Relaxed structures from a DFT study of S on P's site next to interstitial H in InP (F-43m)

They can include metastable forms and reference structures, such as a clean host or a free molecule. Learned potentials proposed many of the starting structures, and made any amorphous part.

A periodic cell (HIn128P127S, charge +2), relaxed in HSE06:
257
Lattice="-11.8042 11.8042 11.8042 11.8042 -11.8042 11.8042 11.8042 11.8042 -11.8042" pbc="T T T"
In 11.818 8.857 -8.849
In 8.859 11.81 -8.848
P 10.332 10.33 -7.382
In 5.94 5.942 -5.867
In 11.813 5.903 -5.9
In 17.701 5.899 -5.899
In 8.875 8.868 -5.889
In 5.914 11.818 -5.893
P 7.381 4.424 -4.422
P 13.282 4.424 -4.426
P 4.428 7.379 -4.408
P 10.33 7.372 -4.427
P 7.377 10.328 -4.427
P 13.275 10.318 -4.437
P 4.425 13.28 -4.426
P 10.325 13.278 -4.431
P 7.377 16.229 -4.43
In 11.805 2.953 -2.952
In 17.703 2.953 -2.951
In 14.755 5.902 -2.952
In 11.806 8.851 -2.95
In 5.905 14.758 -2.95
In 2.955 17.706 -2.952
In 5.9 2.952 -2.943
In 2.947 5.901 -2.93
In 8.858 5.904 -2.943
In 5.914 8.863 -2.931
In 2.956 11.833 -2.92
In 8.855 11.807 -2.948
P 1.478 1.473 -1.474
P 7.378 1.476 -1.476
P 13.284 1.476 -1.474
P 19.183 1.478 -1.477
P 4.426 4.426 -1.471
P 10.331 4.425 -1.475
P 16.231 4.428 -1.476
P 1.473 7.38 -1.469
P 7.38 7.375 -1.471
P 13.278 7.375 -1.478
P 4.427 10.333 -1.47
P 10.324 10.323 -1.479
P 1.471 13.296 -1.46
P 7.378 13.28 -1.476
P 4.427 16.23 -1.477
P 1.481 19.183 -1.478
In 0.005 -0.001 0.003
In 5.896 0.003 -0.004
In 11.795 0.013 -0.012
In 17.704 0.026 0.002
In 2.948 2.95 0.004
In 8.852 2.953 -0.003
In 14.751 2.963 -0.003
In -0.003 5.899 0.005
In 5.903 5.902 0.005
In 11.804 5.904 0
In 17.699 5.901 0.007
In 14.754 8.845 -0.002
In 2.953 8.856 0.006
In 8.854 8.852 0.004
In 0.003 11.805 0.003
In 5.905 11.807 0.005
In 11.797 11.788 0.002
In 2.956 14.763 0.008
In 8.845 14.756 0.002
In 0.015 17.704 -0.005
In 5.897 17.707 -0.001
P 1.48 -1.475 1.474
P 7.372 -1.471 1.475
P 13.282 -1.471 1.491
P 4.425 1.476 1.474
P 10.328 1.476 1.477
P 16.23 1.488 1.476
P 22.131 1.472 1.472
P 1.473 4.425 1.475
P 7.379 4.426 1.474
P 13.278 4.429 1.476
P -1.476 7.376 1.476
P 4.427 7.378 1.475
P 10.329 7.376 1.475
P 16.227 7.377 1.479
P 1.476 10.329 1.476
P 7.38 10.33 1.475
P 13.277 10.321 1.473
P -1.473 13.28 1.481
P 4.428 13.281 1.476
P 1.478 16.234 1.48
P 7.373 16.23 1.475
P -1.459 19.183 1.474
In 5.896 -2.948 2.948
In 11.7 -2.867 2.917
In 2.953 0.001 2.949
In 8.822 0.028 2.946
In 5.894 2.959 2.946
In 11.8 2.959 2.948
In 2.949 5.903 2.947
In 8.854 5.901 2.947
In 0.004 8.849 2.947
In 5.903 8.854 2.948
In -2.931 11.78 2.946
In 2.952 11.805 2.949
In -2.912 17.701 2.943
In 17.791 -2.88 3.033
In 14.754 0.034 2.952
In -0.001 2.95 2.951
In 17.709 2.963 2.955
In -2.95 5.902 2.951
In 14.753 5.903 2.953
In 11.802 8.847 2.953
In 8.851 11.802 2.952
In 0.01 14.753 2.951
In 5.897 14.754 2.953
In 2.955 17.707 2.953
P 7.37 -4.425 4.428
P 4.426 -1.475 4.426
P 16.215 -1.47 4.424
P 10.285 -1.433 4.447
P 1.475 1.474 4.422
P 7.362 1.492 4.431
P 13.276 1.484 4.43
P 19.18 1.476 4.422
P -1.477 4.424 4.424
P 4.422 4.43 4.423
P 10.327 4.428 4.426
P 16.23 4.429 4.428
P -4.425 7.375 4.427
P 1.475 7.375 4.423
P 7.38 7.379 4.421
P 13.279 7.377 4.427
P -1.465 10.318 4.431
P 4.428 10.329 4.422
P 10.328 10.328 4.423
P -4.393 13.245 4.447
P 1.479 13.278 4.427
P 7.375 13.278 4.424
P -1.467 16.227 4.43
P 4.426 16.229 4.429
P -4.401 19.17 4.422
P 1.479 19.179 4.426
P 13.067 -4.209 4.639
In 2.955 -2.955 5.898
In 8.828 -2.947 5.91
In 0.004 0.003 5.9
In 5.898 0.001 5.899
In 11.796 0.024 5.91
In 2.951 2.949 5.892
In -2.951 2.953 5.9
In 8.852 2.955 5.898
In 14.758 2.959 5.905
In -5.902 5.904 5.902
In -0.003 5.903 5.893
In 5.906 5.9 5.886
In 11.807 5.9 5.899
In 14.753 8.847 5.903
In -2.952 8.851 5.9
In 2.947 8.857 5.888
In 8.853 8.851 5.896
In -5.905 11.788 5.909
In 0.001 11.808 5.898
In 5.899 11.803 5.897
In 11.795 11.79 5.911
In 8.84 14.744 5.908
In -2.939 14.757 5.909
In 2.951 14.754 5.903
In 11.719 -5.955 5.988
In 14.789 -2.867 6.007
P 7.376 -7.378 7.378
P 13.285 -7.382 7.387
P 4.426 -4.428 7.377
P 10.296 -4.411 7.41
P 7.367 -1.469 7.385
P 13.259 -1.432 7.421
P 4.42 1.476 7.375
P 10.321 1.487 7.385
P 1.472 4.423 7.369
P 7.376 4.432 7.375
P 13.28 4.428 7.379
P -7.377 7.377 7.377
P -1.476 7.373 7.376
P 4.428 7.379 7.361
P 10.334 7.383 7.371
P -4.424 10.324 7.382
P 1.48 10.33 7.374
P 7.381 10.332 7.372
P -7.373 13.282 7.375
P -1.471 13.278 7.381
P 4.43 13.276 7.379
In 2.956 -0.024 8.833
In 5.914 2.937 8.835
In -0.007 2.953 8.84
In -2.959 5.904 8.847
In 2.958 5.897 8.814
In 8.874 5.895 8.832
In -0.014 8.868 8.832
In 5.899 8.854 8.823
In 2.946 11.81 8.846
In 11.798 -8.865 8.866
In 8.829 -5.906 8.876
In 5.898 -2.956 8.854
In 11.797 -2.947 8.877
In 8.853 -0.001 8.853
In 11.808 2.955 8.854
In -5.906 8.852 8.852
In 11.81 8.851 8.853
In -8.854 11.802 8.854
In -2.954 11.807 8.851
In 8.852 11.803 8.854
P 10.327 -7.378 10.33
P 7.365 -4.424 10.341
P 4.422 -1.481 10.328
P 10.321 -1.469 10.339
P 1.455 1.441 10.295
P 7.376 1.475 10.33
P -1.481 4.424 10.325
P 4.413 4.419 10.318
P 10.331 4.432 10.33
P -4.431 7.375 10.326
P 1.479 7.366 10.303
P 7.401 7.405 10.305
P -7.377 10.33 10.326
P -1.476 10.327 10.329
P 4.446 10.328 10.33
P 10.333 10.332 10.325
In 2.958 2.867 11.739
In 6.021 5.82 11.685
In 2.869 8.924 11.719
In 8.852 -8.851 11.807
In 8.852 -2.956 11.808
In 5.911 -0.019 11.795
In 8.872 2.937 11.792
In -0.036 5.941 11.765
In -8.85 8.854 11.803
In -2.971 8.862 11.793
In 8.883 8.854 11.807
P 1.435 4.372 13.193
S 4.468 7.365 13.238
P 7.378 -7.376 13.279
P 7.378 -1.481 13.283
P -1.474 1.478 13.275
P 4.429 1.461 13.276
P 7.388 4.419 13.292
P -7.378 7.378 13.279
P -1.493 7.379 13.278
P 7.376 10.328 13.26
In 3.285 5.456 14.42
In 5.967 2.866 14.747
In 5.904 -2.959 14.756
In 2.955 -0.026 14.751
In -0.013 2.918 14.785
In -2.973 5.901 14.759
H 2.107 6.821 15.598
P 4.429 -1.483 16.233
P 1.479 1.455 16.227
P -1.485 4.422 16.225
P 4.513 4.373 16.27
In 2.921 2.919 17.719
P 1.478 -1.476 19.182
P -1.476 1.475 19.182

A periodic cell (HIn128P127S), relaxed in HSE06:
257
Lattice="-11.8042 11.8042 11.8042 11.8042 -11.8042 11.8042 11.8042 11.8042 -11.8042" pbc="T T T"
In 11.813 8.852 -8.847
P 7.378 7.377 -7.378
P 13.284 7.376 -7.372
P 10.323 10.329 -7.384
P 7.375 13.281 -7.376
In 5.901 5.902 -5.903
In 11.802 5.903 -5.903
In 8.853 8.854 -5.903
In 5.903 11.804 -5.897
In 11.801 11.805 -5.907
P 7.377 4.428 -4.427
P 13.278 4.429 -4.424
P 4.429 7.378 -4.426
P 10.327 7.378 -4.427
P 7.377 10.326 -4.426
P 13.275 10.327 -4.43
P 4.428 13.279 -4.425
P 10.322 13.275 -4.429
In 5.901 2.953 -2.952
In 11.801 2.954 -2.953
In 17.705 2.961 -2.95
In 8.853 5.902 -2.951
In 14.755 5.908 -2.953
In 11.802 8.854 -2.952
In 5.902 14.757 -2.95
In 2.949 17.705 -2.951
In 2.953 5.904 -2.95
In 5.903 8.852 -2.948
In 2.953 11.802 -2.949
In 8.851 11.802 -2.95
P 1.478 1.478 -1.476
P 13.276 1.479 -1.461
P 4.426 4.427 -1.476
P 10.33 4.425 -1.475
P 16.229 4.432 -1.475
P 7.379 7.376 -1.474
P 13.281 7.38 -1.478
P 4.428 10.327 -1.474
P 10.328 10.329 -1.476
P 1.479 13.276 -1.476
P 7.38 13.285 -1.477
P 4.426 16.231 -1.476
P 1.481 19.179 -1.468
In 0.005 0 -0.001
In 11.788 0.004 0.004
In 17.701 0.021 0.021
In 20.651 2.949 0.006
In 2.952 2.952 0.001
In 8.849 2.95 -0.003
In 14.751 2.967 0.004
In 5.901 5.901 0.002
In 11.804 5.906 -0.003
In 2.946 8.851 -0.003
In 8.854 8.854 0.001
In -0.001 11.806 -0.001
In 5.904 11.809 -0.003
In 2.949 14.756 -0.001
P 1.478 -1.475 1.477
P 13.275 -1.46 1.479
P 4.426 1.472 1.471
P 10.324 1.48 1.479
P 16.215 1.479 1.479
P 22.131 1.474 1.473
P 1.474 4.426 1.475
P 7.376 4.421 1.471
P 13.275 4.431 1.479
P 4.418 7.375 1.469
P 10.334 7.379 1.471
P 1.473 10.329 1.473
P 7.38 10.337 1.469
P -1.476 13.28 1.476
P 4.426 13.282 1.473
P 1.475 16.231 1.476
P -1.462 19.18 1.486
In 8.849 -0.002 2.95
In 20.651 0.006 2.949
In 5.896 2.95 2.949
In 0 2.95 2.95
In 8.852 5.903 2.939
In 14.757 5.906 2.95
In -0.006 8.852 2.942
In 5.904 8.851 2.931
In 11.805 8.859 2.949
In 2.951 11.804 2.946
In 0.001 14.754 2.95
In 5.903 14.761 2.942
In -2.95 17.705 2.948
In 5.901 -2.951 2.953
In 11.801 -2.953 2.953
In 17.705 -2.95 2.961
In 2.951 0.002 2.951
In 14.751 0.004 2.966
In 11.797 2.958 2.958
In 17.707 2.954 2.953
In -2.951 5.903 2.952
In 2.958 5.893 2.956
In -2.947 11.805 2.954
In 8.862 11.797 2.956
In 2.95 17.702 2.954
P 7.377 -4.427 4.427
P 13.278 -4.424 4.428
P 4.426 -1.475 4.426
P 10.33 -1.475 4.425
P 16.229 -1.474 4.431
P 1.474 1.476 4.426
P 7.376 1.471 4.42
P 13.275 1.48 4.431
P -1.476 4.426 4.425
P 4.439 4.427 4.427
P 10.324 4.431 4.431
P 16.23 4.425 4.425
P -4.427 7.377 4.427
P 1.464 7.376 4.413
P 7.375 7.38 4.39
P 13.284 7.379 4.42
P -1.469 10.329 4.431
P 4.427 10.328 4.417
P 10.328 10.316 4.426
P -4.425 13.275 4.432
P 1.477 13.278 4.427
P 7.379 13.291 4.413
P -1.475 16.23 4.427
P 4.426 16.224 4.431
In 5.901 -5.902 5.901
In 11.802 -5.902 5.902
In 8.853 -2.95 5.902
In 14.755 -2.952 5.907
In 2.953 -2.949 5.904
In 5.901 0.002 5.901
In 11.805 -0.002 5.906
In 8.852 2.94 5.902
In -2.951 2.953 5.902
In 2.958 2.957 5.892
In 14.757 2.95 5.906
In -5.903 5.902 5.902
In 0.002 5.901 5.9
In 5.928 5.922 5.922
In 11.815 5.903 5.902
In 8.833 8.827 5.921
In -2.951 8.854 5.901
In 2.928 8.865 5.878
In -5.904 11.802 5.904
In 0.001 11.81 5.908
In 5.89 11.826 5.878
In 11.798 11.797 5.892
In -2.952 14.757 5.901
In 2.944 14.754 5.908
P 4.324 7.34 7.34
P 7.415 10.43 7.339
P 7.378 -7.378 7.376
P 13.284 -7.372 7.375
P 4.429 -4.425 7.377
P 10.327 -4.427 7.377
P 7.379 -1.473 7.376
P 13.281 -1.478 7.38
P 4.418 1.47 7.375
P 10.334 1.471 7.379
P -4.427 4.428 7.377
P 1.464 4.413 7.375
P 7.375 4.39 7.379
P 13.284 4.421 7.379
P -1.476 7.377 7.376
H 7.398 7.357 7.356
P 10.365 7.38 7.379
P 16.229 7.376 7.376
P -4.428 10.326 7.377
P 1.479 10.33 7.392
P -7.377 13.285 7.374
P -1.478 13.281 7.38
P 4.425 13.276 7.391
In 6.324 8.431 8.431
In 8.833 5.922 8.825
In 11.813 -8.847 8.851
In 8.853 -5.902 8.854
In 11.802 -2.952 8.854
In 5.904 -2.948 8.851
In 2.946 -0.003 8.851
In 8.854 0.002 8.853
In -0.007 2.942 8.851
In 5.904 2.931 8.85
In 11.805 2.95 8.859
In -2.951 5.902 8.854
In 2.928 5.879 8.865
In -5.906 8.852 8.851
In -0.01 8.854 8.854
In 11.824 8.851 8.85
In -8.851 11.809 8.851
In -2.957 11.805 8.851
In 2.93 11.825 8.857
In 8.876 11.827 8.865
P 10.323 -7.384 10.328
P 7.377 -4.425 10.326
P 13.275 -4.429 10.327
P 4.428 -1.474 10.327
P 10.328 -1.475 10.328
P 1.473 1.473 10.328
P 7.38 1.47 10.337
P -1.469 4.432 10.328
P 4.427 4.417 10.328
P 10.328 4.427 10.315
P -4.428 7.378 10.326
P 1.479 7.392 10.329
P -7.379 10.327 10.327
P -1.481 10.33 10.329
S 4.418 10.337 10.336
P 10.338 10.328 10.328
P -4.429 13.279 10.326
P 7.363 13.276 10.329
P 7.416 7.339 10.43
In 5.903 -5.897 11.804
In 11.801 -5.906 11.804
In 2.953 -2.949 11.801
In 8.851 -2.949 11.802
In -0.001 -0.001 11.805
In 5.904 -0.003 11.808
In 2.951 2.946 11.804
In -2.947 2.954 11.804
In 8.863 2.957 11.796
In -5.904 5.904 11.802
In 0.002 5.908 11.81
In 5.889 5.879 11.826
In 11.798 5.892 11.796
In -8.851 8.851 11.808
In -2.957 8.852 11.804
In 2.93 8.858 11.825
In 8.877 8.865 11.826
In -5.905 11.802 11.801
P 7.375 -7.376 13.28
P 4.428 -4.424 13.278
P 10.323 -4.428 13.274
P 1.479 -1.475 13.276
P 7.38 -1.477 13.284
P -1.476 1.477 13.279
P 4.426 1.473 13.282
P -4.425 4.433 13.275
P 1.477 4.428 13.278
P 7.379 4.413 13.29
P -7.377 7.375 13.284
P -1.478 7.38 13.281
P 4.425 7.392 13.276
P -4.429 10.327 13.278
P 7.363 10.33 13.275
In 5.902 -2.95 14.757
In 2.949 -0.001 14.755
In 5.903 2.942 14.761
In 0.001 2.95 14.754
In -2.952 5.902 14.757
In 2.944 5.908 14.753
P 4.426 -1.475 16.231
P 1.475 1.477 16.23
P -1.475 4.427 16.23
P 4.426 4.432 16.224
In 2.949 -2.951 17.705
In -2.95 2.949 17.705
In 2.95 2.954 17.701
P 1.481 -1.467 19.179
P -1.462 1.487 19.18

A periodic cell (HIn128P127S, charge +2), relaxed in DD-r2SCAN (10.3% exact exchange):
257
Lattice="-11.784 11.784 11.784 11.784 -11.784 11.784 11.784 11.784 -11.784" pbc="T T T"
In 11.798 8.842 -8.833
In 8.843 11.79 -8.833
P 13.259 7.363 -7.364
P 10.313 10.313 -7.369
In 5.93 5.933 -5.855
In 11.792 5.893 -5.889
In 17.67 5.89 -5.889
In 8.858 8.853 -5.879
In 5.903 11.798 -5.883
P 7.368 4.417 -4.413
P 13.259 4.417 -4.417
P 4.42 7.367 -4.4
P 10.311 7.36 -4.419
P 7.363 10.31 -4.419
P 13.251 10.302 -4.429
P 4.417 13.258 -4.419
P 10.306 13.256 -4.423
P 7.363 16.202 -4.422
In 5.889 2.947 -2.937
In 11.785 2.949 -2.946
In 17.672 2.949 -2.945
In 2.942 5.892 -2.924
In 8.843 5.894 -2.937
In 14.729 5.893 -2.946
In 5.903 8.848 -2.925
In 11.785 8.836 -2.945
In 2.95 11.813 -2.914
In 8.839 11.787 -2.943
In 5.894 14.733 -2.945
In 2.949 17.676 -2.947
P 1.475 1.472 -1.471
P 7.365 1.474 -1.473
P 13.261 1.474 -1.471
P 19.15 1.476 -1.475
P 4.418 4.419 -1.468
P 10.313 4.418 -1.471
P 16.202 4.421 -1.473
P 1.47 7.368 -1.466
P 7.367 7.363 -1.468
P 13.255 7.363 -1.475
P 4.419 10.316 -1.467
P 10.306 10.306 -1.476
P 1.467 13.274 -1.457
P 7.365 13.258 -1.473
P 4.419 16.202 -1.474
P 1.478 19.151 -1.475
In 0.004 0 0.003
In 5.885 0.004 -0.003
In 11.774 0.014 -0.011
In 17.673 0.027 0.002
In 2.943 2.946 0.005
In 8.837 2.949 -0.002
In 14.725 2.959 -0.002
In -0.004 5.89 0.006
In 5.892 5.893 0.006
In 11.783 5.894 0
In 17.668 5.892 0.007
In 2.947 8.841 0.006
In 8.838 8.837 0.005
In 14.728 8.831 -0.001
In 0.002 11.786 0.004
In 5.894 11.788 0.006
In 11.775 11.768 0.003
In 2.95 14.739 0.009
In 8.829 14.731 0.002
In 0.015 17.675 -0.004
In 5.886 17.677 0
P 1.476 -1.472 1.472
P 7.358 -1.468 1.473
P 13.259 -1.467 1.489
P 4.417 1.475 1.472
P 10.31 1.474 1.475
P 16.202 1.486 1.474
P 22.092 1.47 1.47
P 1.469 4.418 1.474
P 7.366 4.419 1.473
P 13.255 4.422 1.474
P -1.474 7.365 1.474
P 4.419 7.366 1.474
P 10.311 7.365 1.473
P 16.199 7.365 1.477
P 1.472 10.313 1.474
P 7.367 10.313 1.473
P 13.254 10.304 1.471
P -1.472 13.258 1.479
P 4.419 13.258 1.474
P 1.475 16.207 1.479
P 7.359 16.203 1.473
P -1.458 19.151 1.472
In 5.885 -2.942 2.944
In 11.679 -2.86 2.911
In 2.947 0.001 2.945
In 8.806 0.029 2.942
In 14.728 0.035 2.948
In -0.002 2.945 2.946
In 5.883 2.955 2.941
In 11.779 2.955 2.944
In -2.946 5.893 2.946
In 2.943 5.893 2.942
In 8.838 5.892 2.943
In 14.727 5.894 2.948
In 0.003 8.834 2.942
In 5.892 8.839 2.944
In 11.782 8.832 2.948
In -2.927 11.761 2.942
In 2.946 11.785 2.944
In 8.836 11.782 2.947
In 0.009 14.728 2.947
In 5.886 14.73 2.949
In -2.908 17.671 2.939
In 2.949 17.677 2.949
In 17.759 -2.876 3.026
In 17.678 2.959 2.95
P 7.357 -4.416 4.421
P 4.417 -1.471 4.42
P 16.187 -1.467 4.416
P 10.267 -1.429 4.44
P 1.471 1.472 4.416
P 7.348 1.49 4.424
P 13.252 1.482 4.424
P 19.147 1.474 4.415
P -1.475 4.417 4.417
P 4.413 4.423 4.417
P 10.309 4.422 4.42
P 16.201 4.422 4.421
P -4.418 7.363 4.421
P 1.472 7.363 4.416
P 7.366 7.367 4.414
P 13.255 7.365 4.42
P -1.463 10.301 4.424
P 4.419 10.312 4.415
P 10.31 10.311 4.416
P -4.387 13.224 4.44
P 1.476 13.256 4.42
P 7.362 13.255 4.417
P -1.466 16.199 4.423
P 4.418 16.202 4.422
P -4.396 19.138 4.415
P 13.051 -4.204 4.625
In 2.949 -2.95 5.889
In 8.813 -2.942 5.9
In 0.003 0.004 5.891
In 5.888 0.002 5.89
In 11.775 0.024 5.9
In -2.946 2.949 5.891
In 2.945 2.944 5.882
In 8.836 2.951 5.889
In 14.732 2.955 5.896
In -5.893 5.894 5.893
In -0.003 5.893 5.884
In 5.895 5.891 5.877
In 11.786 5.891 5.89
In -2.947 8.836 5.891
In 2.941 8.842 5.878
In 8.837 8.836 5.886
In 14.727 8.832 5.894
In -5.895 11.768 5.9
In 0.001 11.788 5.889
In 5.888 11.783 5.888
In 11.774 11.771 5.901
In -2.934 14.732 5.9
In 2.945 14.729 5.894
In 8.824 14.719 5.898
In 11.703 -5.948 5.972
In 14.765 -2.86 5.996
P 4.42 7.367 7.35
P 7.363 -7.364 7.366
P 13.263 -7.37 7.375
P 4.418 -4.419 7.366
P 10.282 -4.404 7.393
P 7.354 -1.466 7.373
P 13.236 -1.43 7.409
P 4.412 1.474 7.364
P 10.302 1.485 7.373
P 1.469 4.416 7.357
P 7.362 4.425 7.364
P 13.256 4.422 7.367
P -7.365 7.364 7.365
P -1.473 7.36 7.365
P 10.316 7.371 7.36
P -4.416 10.306 7.37
P 1.477 10.313 7.362
P 7.368 10.315 7.36
P -7.36 13.259 7.364
P -1.469 13.256 7.369
P 4.421 13.254 7.368
In 5.887 -2.95 8.84
In 2.949 -0.023 8.819
In 8.837 0 8.838
In -0.008 2.949 8.826
In 5.902 2.934 8.821
In 11.786 2.951 8.84
In -2.955 5.894 8.833
In 2.952 5.888 8.8
In 8.857 5.886 8.819
In -5.897 8.837 8.837
In 5.888 8.84 8.808
In 11.789 8.836 8.839
In -0.014 8.853 8.818
In -8.84 11.782 8.84
In -2.949 11.787 8.837
In 2.941 11.79 8.833
In 8.836 11.784 8.839
In 11.777 -8.849 8.851
In 8.816 -5.895 8.86
In 11.776 -2.942 8.862
P 10.309 -7.364 10.312
P 7.353 -4.416 10.322
P 4.414 -1.477 10.311
P 10.303 -1.466 10.321
P 1.451 1.44 10.279
P 7.362 1.474 10.314
P -1.479 4.417 10.308
P 4.404 4.413 10.303
P 10.312 4.425 10.314
P -4.425 7.362 10.309
P 1.477 7.354 10.288
P 7.386 7.393 10.289
P -7.365 10.313 10.309
P -1.474 10.31 10.312
P 4.438 10.311 10.314
P 10.315 10.315 10.308
In 2.952 2.864 11.721
In 6.008 5.812 11.667
In -0.037 5.933 11.746
In 2.865 8.908 11.701
In 8.837 -8.835 11.787
In 8.836 -2.95 11.788
In 5.9 -0.018 11.776
In 8.854 2.934 11.774
In -8.836 8.839 11.784
In -2.968 8.848 11.773
In 8.868 8.84 11.787
P 1.43 4.368 13.173
S 4.457 7.355 13.219
P 7.362 10.311 13.238
P 7.365 -7.363 13.257
P 7.364 -1.477 13.261
P -1.473 1.475 13.252
P 4.421 1.46 13.255
P 7.373 4.413 13.271
P -7.366 7.366 13.257
P -1.493 7.367 13.256
In 3.27 5.451 14.407
In 5.893 -2.953 14.732
In 2.949 -0.026 14.727
In 5.955 2.863 14.724
In -2.969 5.892 14.734
In -0.015 2.913 14.759
H 2.117 6.824 15.557
P 4.421 -1.48 16.206
P 1.476 1.454 16.2
P -1.484 4.414 16.197
P 4.504 4.367 16.246
In 2.917 2.913 17.691
P 1.475 -1.473 19.149
P -1.474 1.473 19.149
